Computed values

r²SCAN+U run on hexagonal KCrO2 (P6_3/mmc, hexagonal) finished: V_zz(K) = -7.72 ×10²¹ V/m², (V_xx − V_yy)/V_zz at the K site = 0.01, K quadrupolar coupling magnitude = 11.3 MHz, highest zero-field quadrupole resonance frequency of the K nuclei = 5.63 MHz, V_zz(Cr) = 1.30 ×10²¹ V/m², (V_xx − V_yy)/V_zz at the Cr site = 0.11